Calculated properties

trigonal Sn3SeTe2 [P-3m1], (10-10) face, thickness t = 15.1 Å by HSE06 => computed smallest direct gap 0.333 eV
monoclinic ordered Ga0.5Al0.5N [Cm] by PBE => lattice constant a 16.48 Å, lattice constant b 3.172 Å, lattice constant c 5.139 Å